α-Ge, substitutional sulfur dopant neighboring a substitutional tin dopant (SGe–SnGe), experimental lattice constants, q = +2; r²SCAN; Bader charge of Ge (mean over 2 atoms 3.1 Å from the defect's centre): 0.21 e; Bader charge of Ge (mean over 2 atoms 3.2 Å from the defect's centre, the lower in value of 2 sorts there): -0.09 e; Bader charge of Ge (one atom 3.2 Å from the defect's centre, the higher in value of 2 sorts there): 0.22 e; Bader charge of Ge (one atom 3.3 Å from the defect's centre): -0.09 e; Bader charge of Ge (mean over 5 atoms 4.2 Å from the defect's centre): 0.00 e; Bader charge of Ge (one atom 5.0 Å from the defect's centre): 0.00 e